Simulation summary

Sn4TeS3Se4 (space group P3m1), 2D sheet, 1-layer-thick film by HSE06@PBE → calculated bandgap 1.34 eV
Tl2O3 (space group R-3c) by HSE03 → calculated energy of the lowest unoccupied state relative to the highest occupied state 0.000 eV
Mg2BeCd2Te5 (space group R3m), (11-20) surface plane, 9.0-Å-thick slab by PBE → ionisation energy 5.54 eV
GaAl3As4 (space group Amm2), Sn_Ga, 1/8 substitution by r2SCAN → lattice parameter along the a axis 4.022 angstrom, unit-cell parameter b 8.046 angstrom, c 11.39 angstrom, avg. dopant–NN distance (4 neighbors) 2.618 angstrom, ΔV_atom/V_atom 0.816 %
Pt2SSe3 (space group Pm) by rev-vdW-DF2 → DOS within ~0.2 eV of EF 0.235 states/eV per atom
cubic LuH2, neutral C_i, simulation box of 24 atoms by TPSS → DOS within ~0.4 eV of EF 0.127 states/eV per atom
Ta4NbWCN5 (space group Pm) by PBE → formation energy from the elements -0.95 eV atom⁻¹
CaCu2Si2 (space group I4/mmm), (100) surface, 6.1 Å film by r2SCAN → vacuum work function 4.13 eV
BaSeS3 (space group P21/m), (001) surface, 20.4 Å film by PBE0@PBE → calculated lowest direct band-gap energy E_dir 2.622 eV
YScInN3 (space group Imm2) by PET-OMAD-S (machine-learned potential) → volume 12.7 Å³/atom
hcp Hf (space group P63/mmc), (0001) surface plane, 12.6-Å-thick slab by PBE → vacuum work function 4.39 eV [lab value: Hf (P63/mmc): work function 3.6 eV (Richardson value, thermionic emission)]
NaBiAsBr (space group R3m), neutral V_Br, vs. pure elements, 28 atoms/cell by r2SCAN+D3(BJ) → formation energy E_f 3.28 eV
CsCl-type RuAl, (110) surface plane, 10.6-Å-thick slab by PBE → DOS within ~0.2 eV of EF 0.988 states/eV per atom
WIrO4 (space group P-421m), (100) surface plane, 6.9-Å-thick slab by PBEsol → DOS within ~0.2 eV of EF 0.369 states/eV per atom
alpha-SnO (space group P4/nmm), sheet, 1 layer by optB86b-vdW (remark: doubtful: it includes the strain energy of another functional's geometry) → formation energy from the elements -1.36 eV atom⁻¹
InGa2N3 (space group Cmc21), (100) surface plane, 5.0-Å-thick slab by WC → ionisation energy 5.89 eV